{"formula": "Ti₃C₂Bi", "sg": "P6₃/mmc, No. 194", "xc": "DFT-r2SCAN", "interband ε2 (0.5 eV)": 56, "interband ε2 (0.75 eV)": 37, "interband ε2 (1 eV)": 35, "interband ε2 (1.25 eV)": 30, "interband ε2 (1.5 eV)": 19, "interband ε2 (2 eV)": 13}
{"formula": "ThPa2O6", "sg": "P-3m1", "xc": "DFT-r2SCAN", "interband ε2 (3 eV)": 0.31, "interband ε2 (5 eV)": 1.3}
{"formula": "AgAsSe", "sg": "Pnma", "xc": "r2SCAN+rVV10", "interband ε2 (0.5 eV)": 3.9, "interband ε2 (0.75 eV)": 3.9, "interband ε2 (1 eV)": 4.4, "interband ε2 (1.25 eV)": 5.8, "interband ε2 (1.5 eV)": 5.8, "interband ε2 (2 eV)": 6.3}
{"formula": "RuAg₂Zn₅", "sg": "I4/mmm, No. 139", "xc": "DFT-r2SCAN", "interband ε2 (0.5 eV)": 86, "interband ε2 (0.75 eV)": 33, "interband ε2 (1 eV)": 26, "interband ε2 (1.25 eV)": 22, "interband ε2 (1.5 eV)": 19, "interband ε2 (2 eV)": 16}
{"formula": "Sc₆SnAs₃P₂", "sg": "C2/m, No. 12", "xc": "DFT-r2SCAN", "interband ε2 (0.5 eV)": 20, "interband ε2 (0.75 eV)": 16, "interband ε2 (1 eV)": 14, "interband ε2 (1.25 eV)": 15, "interband ε2 (1.5 eV)": 14, "interband ε2 (2 eV)": 13}
{"formula": "YScPt6", "sg": "P4/mmm", "xc": "DFT-r2SCAN", "interband ε2 (0.5 eV)": 18, "interband ε2 (0.75 eV)": 19, "interband ε2 (1 eV)": 21, "interband ε2 (1.25 eV)": 23, "interband ε2 (1.5 eV)": 16, "interband ε2 (2 eV)": 26}
{"formula": "La₃Pd₂Sn₃", "sg": "Cmcm, No. 63", "xc": "DFT-r2SCAN", "interband ε2 (0.5 eV)": 37, "interband ε2 (0.75 eV)": 30, "interband ε2 (1 eV)": 25, "interband ε2 (1.25 eV)": 22, "interband ε2 (1.5 eV)": 19, "interband ε2 (2 eV)": 18}
{"formula": "TaV₂Mn₃", "sg": "P4/mmm, No. 123", "xc": "DFT-r2SCAN", "interband ε2 (3 eV)": 20, "interband ε2 (5 eV)": 11}
{"formula": "MoPt", "sg": "Amm2, No. 38", "xc": "DFT-r2SCAN", "interband ε2 (0.5 eV)": 86, "interband ε2 (0.75 eV)": 76, "interband ε2 (1 eV)": 56, "interband ε2 (1.25 eV)": 51, "interband ε2 (1.5 eV)": 46, "interband ε2 (2 eV)": 39}
{"formula": "La₃Ag₂In", "sg": "P4/mmm, No. 123", "xc": "DFT-r2SCAN", "interband ε2 (3 eV)": 8.9, "interband ε2 (5 eV)": 5.4}
{"formula": "Hf₂TaIn", "sg": "P4/mmm, No. 123", "xc": "DFT-r2SCAN", "interband ε2 (3 eV)": 21, "interband ε2 (5 eV)": 11}
{"formula": "Y₂Zn", "sg": "Pnma, No. 62", "xc": "DFT-r2SCAN", "interband ε2 (0.5 eV)": 50, "interband ε2 (0.75 eV)": 50, "interband ε2 (1 eV)": 40, "interband ε2 (1.25 eV)": 29, "interband ε2 (1.5 eV)": 29, "interband ε2 (2 eV)": 17}
{"formula": "Ba2TaNbO6", "sg": "Fm-3m", "xc": "DFT-r2SCAN", "interband ε2 (0.5 eV)": 14, "interband ε2 (0.75 eV)": 5.5, "interband ε2 (1 eV)": 1.8, "interband ε2 (1.25 eV)": 0.62, "interband ε2 (1.5 eV)": 0.33, "interband ε2 (2 eV)": 0.61}
{"formula": "Ca₂Ir₃AlSi₄", "sg": "P-4m2, No. 115", "xc": "DFT-r2SCAN", "interband ε2 (0.5 eV)": 93, "interband ε2 (0.75 eV)": 46, "interband ε2 (1 eV)": 33, "interband ε2 (1.25 eV)": 30, "interband ε2 (1.5 eV)": 20, "interband ε2 (2 eV)": 12}
{"formula": "CuGaTe₂ (copper gallium telluride)", "sg": "R3m, No. 160", "xc": "r2SCAN+rVV10", "interband ε2 (0.5 eV)": 6.5, "interband ε2 (0.75 eV)": 4.0, "interband ε2 (1 eV)": 5.0, "interband ε2 (1.25 eV)": 6.9, "interband ε2 (1.5 eV)": 7.4, "interband ε2 (2 eV)": 4.4}
{"formula": "SrNi2Cu", "sg": "R3m", "xc": "DFT-r2SCAN", "interband ε2 (0.5 eV)": 26, "interband ε2 (0.75 eV)": 17, "interband ε2 (1 eV)": 16, "interband ε2 (1.25 eV)": 16, "interband ε2 (1.5 eV)": 21, "interband ε2 (2 eV)": 14}
{"formula": "BaPd₂Cu₃", "sg": "P6/mmm, No. 191", "xc": "DFT-r2SCAN", "interband ε2 (0.5 eV)": 3.5, "interband ε2 (0.75 eV)": 14, "interband ε2 (1 eV)": 24, "interband ε2 (1.25 eV)": 26, "interband ε2 (1.5 eV)": 24, "interband ε2 (2 eV)": 13}
{"formula": "Zr₂Rh₅InB₂", "sg": "P4/mbm, No. 127", "xc": "DFT-r2SCAN", "interband ε2 (0.5 eV)": 29, "interband ε2 (0.75 eV)": 22, "interband ε2 (1 eV)": 22, "interband ε2 (1.25 eV)": 24, "interband ε2 (1.5 eV)": 27, "interband ε2 (2 eV)": 21}
{"formula": "Ba2Ag3Zn4In", "sg": "P-4m2", "xc": "DFT-r2SCAN", "interband ε2 (3 eV)": 5.0, "interband ε2 (5 eV)": 4.0}
{"formula": "MgPdPtCu", "sg": "F-43m, No. 216", "xc": "DFT-r2SCAN", "interband ε2 (0.5 eV)": 21, "interband ε2 (0.75 eV)": 28, "interband ε2 (1 eV)": 33, "interband ε2 (1.25 eV)": 31, "interband ε2 (1.5 eV)": 26, "interband ε2 (2 eV)": 17}
{"formula": "Y₆Au₅Sn", "sg": "Cmmm, No. 65", "xc": "DFT-r2SCAN", "interband ε2 (3 eV)": 9.6, "interband ε2 (5 eV)": 6.1}
{"formula": "Ni₃Cu₃Zn₂", "sg": "Pmmm, No. 47", "xc": "DFT-r2SCAN", "interband ε2 (0.5 eV)": 43, "interband ε2 (0.75 eV)": 43, "interband ε2 (1 eV)": 42, "interband ε2 (1.25 eV)": 31, "interband ε2 (1.5 eV)": 27, "interband ε2 (2 eV)": 17}
{"formula": "Zr₂NiPdCu₂Al₂", "sg": "P-4m2, No. 115", "xc": "DFT-r2SCAN", "interband ε2 (0.5 eV)": 13, "interband ε2 (0.75 eV)": 43, "interband ε2 (1 eV)": 38, "interband ε2 (1.25 eV)": 28, "interband ε2 (1.5 eV)": 22, "interband ε2 (2 eV)": 12}
{"formula": "La₂ZnIn₃", "sg": "Pmm2, No. 25", "xc": "DFT-r2SCAN", "interband ε2 (3 eV)": 13, "interband ε2 (5 eV)": 8.9}
{"formula": "SmMnSi", "sg": "P4/nmm", "xc": "DFT-r2SCAN", "interband ε2 (0.5 eV)": 27, "interband ε2 (0.75 eV)": 26, "interband ε2 (1 eV)": 25, "interband ε2 (1.25 eV)": 23, "interband ε2 (1.5 eV)": 22, "interband ε2 (2 eV)": 21}
{"formula": "La₂Cu₃ZnAl₄", "sg": "P-4m2, No. 115", "xc": "DFT-r2SCAN", "interband ε2 (0.5 eV)": 67, "interband ε2 (0.75 eV)": 39, "interband ε2 (1 eV)": 29, "interband ε2 (1.25 eV)": 20, "interband ε2 (1.5 eV)": 16, "interband ε2 (2 eV)": 15}
{"formula": "YPtAl₆", "sg": "P4/mmm, No. 123", "xc": "DFT-r2SCAN", "interband ε2 (0.5 eV)": 43, "interband ε2 (0.75 eV)": 45, "interband ε2 (1 eV)": 40, "interband ε2 (1.25 eV)": 34, "interband ε2 (1.5 eV)": 29, "interband ε2 (2 eV)": 25}
{"formula": "AgAuZn₅", "sg": "Imma, No. 74", "xc": "DFT-r2SCAN", "interband ε2 (3 eV)": 13, "interband ε2 (5 eV)": 3.6}
{"formula": "CaMg₇", "sg": "Fm-3m, No. 225", "xc": "DFT-r2SCAN", "interband ε2 (0.5 eV)": 121, "interband ε2 (0.75 eV)": 34, "interband ε2 (1 eV)": 19, "interband ε2 (1.25 eV)": 9.7, "interband ε2 (1.5 eV)": 7.4, "interband ε2 (2 eV)": 3.6}
{"formula": "Ba₂Cu₅Al₅", "sg": "Amm2, No. 38", "xc": "DFT-r2SCAN", "interband ε2 (0.5 eV)": 76, "interband ε2 (0.75 eV)": 47, "interband ε2 (1 eV)": 33, "interband ε2 (1.25 eV)": 25, "interband ε2 (1.5 eV)": 26, "interband ε2 (2 eV)": 25}
{"formula": "Sc3Rh2PdSn3", "sg": "P-62m", "xc": "DFT-r2SCAN", "interband ε2 (3 eV)": 18, "interband ε2 (5 eV)": 9.7}
{"formula": "YAg₄Ga₂", "sg": "Cmmm, No. 65", "xc": "DFT-r2SCAN", "interband ε2 (3 eV)": 7.3, "interband ε2 (5 eV)": 7.4}